{"formula": "IrPdNi2Si2", "sg": "P4mm", "case": "Al_Si defect (next to 1 Ir, 4 Ni and 4 Pd), 1 of 8 replaced", "xc": "HISS", "density of states within about 0.4 eV of the Fermi energy [states/eV per atom]": 0.282}
{"formula": "ordered Ga0.25Al0.75P0.5As0.5(11-20) surface", "sg": "P3m1", "case": "t_film = 3.9 Å", "xc": "PBEsol", "ionization potential (IP) [eV]": 5.8}
{"formula": "Ti4Si2CN", "sg": "P-3m1", "case": "Ge_Si defect, 1 of 8 replaced", "xc": "MS-B86bl", "remark": "doubtful: it includes the strain energy of another functional's geometry", "substitutional energy [eV]": -0.1}
{"formula": "ordered AlP0.4As0.4Sb0.2(010) surface", "sg": "Cm", "case": "t_film = 4.0 Å", "xc": "PBEsol", "ionization potential (IP) [eV]": 5.6}
{"formula": "Zn3PbS4", "sg": "Pm-3m", "xc": "SevenNet-l3i5 (machine-learned potential)", "θD from elastic constants [K]": 289.7}
{"formula": "Ta2Sn3Se10", "sg": "P-1", "xc": "vdW-DF-cx", "density of states within about 0.4 eV of the Fermi energy [states/eV per atom]": 0.271}
{"formula": "Mn3NiSn8", "sg": "P422", "xc": "PBEsol", "remark": "not the ground state", "formation energy from the elements [eV per atom]": -0.1}
{"formula": "ordered LaP0.5As0.5", "sg": "P4/mmm", "xc": "HSE06", "remark": "doubtful: the gap is so narrow that the bands may be crossed or inverted", "calculated minimum direct band gap [eV]": 0.090}
{"formula": "V5S8", "sg": "C2/m", "case": "Nb substituting for V (site 3 of 3), 1 in 10", "xc": "SevenNet-l3i5 (machine-learned potential)", "substitutional energy [eV]": -0.3}
{"formula": "ZrNi3Ge2", "sg": "P63/mmc", "case": "Ti_Zr defect, 1 of 6 replaced", "xc": "r²SCAN", "density of states within about 0.4 eV of the Fermi energy [states/eV per atom]": 0.622}
{"formula": "Sc4PtNi2Au(10-10) surface", "sg": "R-3m", "case": "t_film = 5.3 Å", "xc": "HSE06", "vacuum work function [eV]": 3.3}
{"formula": "Pd5S2", "sg": "C2/c", "xc": "PBEsol", "formation energy from the elements [eV per atom]": -0.3}